Calculated properties

We ran MACE-MPA-0 (machine-learned potential) on a (1 1 0) slab of HfAuAg (No. 123) (slab thickness = 5.0 Å) and found that its surface energy is 1.02 J m-2.